DFT results

When orthorhombic Co2MgSc in Cmcm is calculated with r²SCAN, the calculated electronic band gap is 0.0 eV.
We ran HISS on orthorhombic Al3As4Ga2Sb (010) in Imm2 (8.2 Å thick film) and found that its calculated electronic band gap is 1.6 eV.
When monoclinic Br4Cl4Li3Mn2Na in Pm is calculated with GGA-PBEsol, the calculated electronic band gap is 1.6 eV.
When hexagonal NiZn3Zr2 (10-10) in P6_3/mmc (13.2 Å thick film) is calculated with HSE, the calculated electronic band gap is 0.0 eV.
When a sheet of Mg2VI6 in P-31m (2 layers) is calculated with LDA, the calculated electronic band gap is 1.1 eV.
When SrTlO2Br in P21/m is calculated with HSE03, the calculated electronic band gap is 3.0 eV.
We ran HSE on tetragonal BeCd3Te4 (100) in I-42m (6.3 Å thick film) and found that its calculated electronic band gap is 1.2 eV.
When monoclinic scandium monosilicide (ScSi) in P2_1/m is calculated with LAK, the calculated electronic band gap is 0.0 eV. When ScSi (Cmcm) is measured, the band gap is 0 eV (metallic, no gap).
We ran HSE on rhombohedral Ir3Ti4 in R-3 and found that its calculated electronic band gap is 0.0 eV.
We ran HSE on cubic CoY2Zn in Fm-3m and found that its calculated electronic band gap is 0.0 eV.
We ran LDA on HfZrN2 in P321 and found that its calculated electronic band gap is 0.0 eV.
We ran sX-LDA on Ta2VO6 in P42/mnm (remark: not the ground state) and found that its calculated electronic band gap is 1.6 eV.
When the (110) surface of MgPdAu6 in Fmmm (7.0 Å film) is calculated with GGA-PBEsol, the calculated electronic band gap is 0.0 eV.
When orthorhombic AgS4ScZr in Imma is calculated with HSE, the calculated electronic band gap is 1.4 eV.
When SrInGaS4 in I222 is calculated with r²SCAN, the calculated electronic band gap is 3.1 eV.
When the (001) surface of SrSnS2 in P21/m (11.8 Å film) is calculated with HSE, the calculated electronic band gap is 0.9 eV.